{"formula": "low-density non-crystalline InGaZnO4 (mass density 5.53 g/cm³)", "case": "O atom (neighbours Ga at 1.82 Å (which has 4 O), Ga at 1.89 Å (3 O), In at 2.06 Å (5 O); 3.01 Å from the defect) at an O vacancy (charge 0; the missing O was bonded to 2 In, 1 Ga and 1 Zn; nearest metals Ga at 1.4 Å, Zn at 1.6 Å, In at 2.5 Å, In at 2.9 Å and Ga at 3.1 Å)", "xc": "r²SCAN", "remark": "such values missed their lab check; a learned potential made the glass", "C_Q(¹⁷O) [MHz]": 5.21, "asymmetry parameter of the nuclear quadrupole interaction": 0.38}
{"formula": "bare Mo(110) slab", "case": "W atom (in Cl3W; bonded to 3 Cl, and to 3 Mo of the surface) of the adsorbed product of the step WCl4* → WCl3* + Cl* (earlier: WCl5 dissociates at its bond to Cl), at a coverage of 0.89/nm²", "xc": "PBEsol ΔSCF on r2SCAN+rVV10 geometries", "remark": "its lab check passed, but had no case like this; its calibration, in a metal, may not carry over; the product may have lower forms; less sure for a transition metal in a compound", "W 4f7/2 binding energy (referenced to the Fermi level, calibrated to one measured line) [eV]": 31.24}
{"formula": "calcium-doped tetragonal Hf0.5Zr0.5O2 (space group P42/nmc) with Ca on 6.25% of its cation sites and compensating vacancies on 3.12% of its O sites", "case": "on a (001) polar-phase template at 0% epitaxial strain, in its own energetically favored orientation, one Hf15Zr15Ca2O62 quasirandom configuration", "xc": "r2SCAN+rVV10", "remark": "the tetragonal cell is distorted, and is tetragonal only on average", "effective coordination number of calcium": 6.6, "average bond length of Ca [Å]": 2.364, "effective coordination number of hafnium": 6.5, "average bond length of Hf [Å]": 2.124, "effective coordination number of zirconium": 6.7, "average bond length of Zr [Å]": 2.155}
{"formula": "eta-TiNi3", "case": "structure optimized with r2SCAN", "xc": "HSE06 + Boltzmann transport with a constant mean free path", "remark": "the same calculation in r2SCAN missed its lab check", "apparent Hall density at T = 295 K based on the magnitude of the average RH [×10²² cm⁻³]": 2.96, "μ_Hall/ℓ (T = 295 K, MFP ℓ in nm) [cm²/(V s)]": 0.520}